- α-Bi2Ti4O11: HSE06 hybrid DFT high-frequency dielectric constant ε∞ 5.49, refractive index (RI) 2.34, Δn 0.115, electronic zero-frequency reflectivity R(0) 0.161, electronic polarizability volume 29.9 Å³ per formula unit
- BaInGaF6 (P3m1): r2SCAN meta-GGA largest phonon frequency in the Brillouin zone 527 cm-1, frequency of the highest longitudinal optical (LO) mode at the Γ point 524 cm-1, DOS-weighted average phonon frequency ωav 219 cm-1, Debye temperature ΘD based on the mean phonon frequency ⟨ω⟩ 420 K, largest phonon band gap 42 cm-1, zero-point vibrational energy (ZPVE) 40.8 meV per atom
- CaCu2O2 (I41/amd), electrons: r2SCAN+SOC Seebeck coefficient at room temperature and a carrier concentration of 1e+18 cm⁻³ -322 μV K⁻¹, Seebeck coefficient at room temperature and a carrier concentration of 1e+19 cm⁻³ -144 μV K⁻¹, Seebeck coefficient at room temperature and a carrier concentration of 1e+20 cm⁻³ -39 μV K⁻¹
- GaSiTe (R-3m): HSE06+SOC σ/τ (undoped, 600 K) 0.00018 ×10¹⁸ per Ω m s, σ/τ (undoped, 900 K) 0.011 ×10¹⁸ per Ω m s
- In2VTe4 (P-3m1), at T = 600 K: r2SCAN+rVV10 a-axis phonon thermal conductivity κph 3.7 W/(m K), lattice contribution to the b-axis thermal conductivity 3.7 W/(m K), lattice thermal conductivity along the c axis 0.56 W/(m K)
- La6UO12 (R-3), at 300 K: r2SCAN meta-GGA ω at 50% κph accumulation (100 nm grains) 60 cm-1, ω at 90% κph accumulation (100 nm grains) 160 cm-1
- Sr4Bi2O (I4mm), electrons: HSE06+SOC maximum S²σ/τ at room temperature 4.1 ×10¹⁰ W/(m K² s), maximum S²σ/τ at 600 K 15 ×10¹⁰ W/(m K² s), maximum S²σ/τ at 900 K 29 ×10¹⁰ W/(m K² s)
- RbHoS2 (R-3m): r2SCAN+rVV10 vibrational free energy F_vib at T = 50 K 29 meV per atom, vibrational free energy F_vib at T = 100 K 25 meV per atom, vibrational free energy F_vib at T = 200 K 4 meV per atom, vibrational free energy F_vib at T = 298 K -28 meV per atom, vibrational free energy F_vib at T = 600 K -169 meV per atom, vibrational free energy F_vib at T = 1000 K -414 meV per atom
- Bi2MgO6 (P4_2/mnm), Mg 2p level, reference: magnesium, in space group 194: r2SCAN meta-GGA electron binding energy with the valence band edge Ev taken as zero 47.16 eV, core-level shift -2.34 eV, initial-state BE shift -3.92 eV, core-level shift due to final-state effects 1.58 eV
- SiO2 (Cc): r2SCAN meta-GGA (remark: signs depend on the cell's orientation) ionic contribution to the Pockels coefficient r11 -0.27 pm/V, ionic contribution to the Pockels coefficient r21 0.08 pm/V, ionic contribution to the Pockels coefficient r31 0.07 pm/V, ionic contribution to the Pockels coefficient r53 0.06 pm/V, ionic contribution to the Pockels coefficient r62 -0.01 pm/V, ionic contribution to the Pockels coefficient r23 0.06 pm/V
- BaRhIn2 (Cmcm): r2SCAN meta-GGA transition temperature Tc calculated with μ* set to 0.10 0.29 K, transition temperature Tc calculated with μ* set to 0.16 0.00 K
- inverse spinel Mg2TiO4 (Imma): r2SCAN meta-GGA calculated Eg^dir 3.16 eV
- AgCuHgSnS4 (I-4), at T = 300 K: r2SCAN meta-GGA upper cut-off frequency enclosing 50% of the integrated spectral thermal conductivity κ(ω) 22 cm-1, upper cut-off frequency enclosing 90% of the integrated spectral thermal conductivity κ(ω) 92 cm-1
- hexagonal elpasolite Cs2NaAlF6: r2SCAN meta-GGA maximum polar-mode LO frequency ωLO 636 cm-1
- Sr3GeSe4 (Pmm2): r2SCAN+rVV10 and r2SCAN maximum longitudinal piezoelectric stress coefficient 0.81 C m⁻², magnitude of dh 1.3 pC/N, largest longitudinal open-circuit electric field per unit uniaxial stress 41.7 mV m/N, max. thickness-mode k² 2.2 %, k²_max (thickness-shear mode) 5.4 %
- α-CsSO2F (Pnma): HSE06 hybrid DFT high-frequency dielectric constant ε∞ 2.25, refractive index (RI) 1.50, Δn 0.055, electronic zero-frequency reflectivity R(0) 0.040, electronic polarizability volume 7.41 Å³ per formula unit
- HgCd2Se2S (Cmc2_1): r2SCAN+rVV10 calculated Eg^dir 0.66 eV, calculated band gap with SOC 0.59 eV
- TaOF3 (Cmcm): r2SCAN and r2SCAN+rVV10 static relative permittivity 21
- wurtzite CdS (P6_3mc), positive charge carriers (holes): r2SCAN+SOC maximum S²σ/τ at room temperature 11 ×10¹⁰ W/(m K² s), maximum S²σ/τ at 600 K 34 ×10¹⁰ W/(m K² s), maximum S²σ/τ at 900 K 58 ×10¹⁰ W/(m K² s)
- ZnInAlO4 (Cmcm), at 600 K: r2SCAN meta-GGA a-axis phonon thermal conductivity κph 6.8 W/(m K), lattice contribution to the b-axis thermal conductivity 7.4 W/(m K), lattice thermal conductivity along the c axis 9.3 W/(m K)
- BeCdSn2P4 (I-4), at T = 300 K: r2SCAN meta-GGA phononic part of the thermal conductivity 18 W/(m K), lattice contribution to thermal conductivity in the isotopically pure limit 19 W/(m K), κ_lat (grain size 100 nm) 5.5 W/(m K), lattice contribution to the thermal diffusivity 11 mm²/s, CV per unit volume 1.60 MJ/(m³ K), heat-capacity-weighted anharmonic phonon linewidth as a percentage of frequency 0.53
- InGeS3 (C2/m): r2SCAN+rVV10 average phonon frequency of the In atoms 107 cm-1, average phonon frequency of the Ge atoms 202 cm-1, average phonon frequency of the S atoms 243 cm-1
- LiCuO (I4/mmm), electrons: r2SCAN+SOC Seebeck coefficient at 900 K and a carrier concentration of 1e+18 cm⁻³ -642 μV K⁻¹, Seebeck coefficient at 900 K and a carrier concentration of 1e+19 cm⁻³ -445 μV K⁻¹, Seebeck coefficient at 900 K and a carrier concentration of 1e+20 cm⁻³ -253 μV K⁻¹, Seebeck coefficient at 900 K and a carrier concentration of 1e+21 cm⁻³ -103 μV K⁻¹
- SrAs2O6 (P6_3/mcm): r2SCAN meta-GGA high-frequency dielectric constant ε∞ 3.26, ionic dielectric constant ε_ion 5.84, refractive index (RI) 1.81, Δn 0.149, electronic zero-frequency reflectivity R(0) 0.083, electronic polarizability volume 11.5 Å³ per formula unit
- AlB2-type TaB2 (P6/mmm): r2SCAN meta-GGA (remark: without LO-TO splitting) highest phonon wavenumber at q = 0 (without LO–TO splitting) 808 cm-1
- Fe7Co (Im-3m): r2SCAN meta-GGA Raman efficiency of the strongest peak 0 ×10⁻⁹ per cm per sr, Raman scattering efficiency integrated over the whole spectrum 0 ×10⁻⁹ per cm per sr
- CaBiO3 (R3), n-type conduction: HSE06+SOC Seebeck coefficient at 600 K and a carrier concentration of 1e+18 cm⁻³ -754 μV K⁻¹, Seebeck coefficient at 600 K and a carrier concentration of 1e+19 cm⁻³ -556 μV K⁻¹, Seebeck coefficient at 600 K and a carrier concentration of 1e+20 cm⁻³ -359 μV K⁻¹, Seebeck coefficient at 600 K and a carrier concentration of 1e+21 cm⁻³ -173 μV K⁻¹
- MgScMoO4 (Imma), at T = 300 K: r2SCAN+U upper cut-off frequency enclosing 50% of the integrated spectral thermal conductivity κ(ω) 72 cm-1, upper cut-off frequency enclosing 90% of the integrated spectral thermal conductivity κ(ω) 158 cm-1
- Zr2ON2 (P1), electrons: HSE06+SOC maximum S²σ/τ at room temperature 3.4 ×10¹⁰ W/(m K² s), maximum S²σ/τ at 600 K 9.5 ×10¹⁰ W/(m K² s), maximum S²σ/τ at 900 K 16 ×10¹⁰ W/(m K² s)
- BrCl (Cmcm), positive charge carriers (holes): r2SCAN+SOC Seebeck coefficient at room temperature and a carrier concentration of 1e+18 cm⁻³ 635 μV K⁻¹, Seebeck coefficient at room temperature and a carrier concentration of 1e+19 cm⁻³ 437 μV K⁻¹, Seebeck coefficient at room temperature and a carrier concentration of 1e+20 cm⁻³ 244 μV K⁻¹, Seebeck coefficient at room temperature and a carrier concentration of 1e+21 cm⁻³ 87 μV K⁻¹
- Na2MnSiO4 (Pc): r2SCAN+U root-mean-square displacement of silicon atoms along a at 298 K 0.082 Å, √⟨u_b²⟩ of Si at 298 K 0.079 Å, Si c-axis RMS displacement at 298 K 0.081 Å, root-mean-square displacement of oxygen atoms along a at 298 K 0.112 Å, √⟨u_b²⟩ of O at 298 K 0.107 Å, O c-axis RMS displacement at 298 K 0.106 Å
- FeB-type TiB, Ti 2p level, reference: titanium, in space group 194: r2SCAN meta-GGA binding energy with respect to EF 453.42 eV, core-level shift -0.38 eV, initial-state BE shift -0.61 eV, core-level shift due to final-state effects 0.23 eV